crystal; space group; case; theory; remark; distance from Si to its nearest atom (at the core, charge 0) [Å]; Löwdin charge of Si (at the core, charge 0) [e]; distance of its best site from the core's centre (charge 0) [Å]; excess Voronoi volume of its best site in the clean core (charge 0) [%]
cubic Ge; Fd-3m, No. 227; Si substituting for Ge at the Lomer dislocation, Burgers vector 1/2⟨110⟩, line along ⟨110⟩, glide plane (001), core structure: 5/7 ring, one defect per 16.1 Å of line; r2SCAN; the crystal between the cell's cores is strongly sheared; 2.33; 0.14; 4.5; -10.7